{"compound": "Mg₂Zn₅STe₆", "space_group": "R3m", "system": "neutral V_Te center (site 2 of 6), relative to the pure elements, supercell of 42 atoms", "method": "r2SCAN+rVV10", "remark": "doubtful: it includes the strain energy of another functional's geometry", "formation energy [eV]": 3.1}
{"compound": "Mg₃Zn₈Ga", "space_group": "Cm", "system": "neutral V_Zn center (site 4 of 6), relative to the pure elements, supercell of 36 atoms", "method": "HSE06", "remark": "doubtful: it includes the strain energy of another functional's geometry", "formation energy [eV]": 0.1}